DFT results

r2SCAN predicts that NaBa2O6At (Fm-3m) (-2.4% uniaxial strain along [001]) has a volume of 15.1 Å³/atom.
TM predicts that La4BiAs2Te (P2/m) has a volume of 31.6 Å³/atom.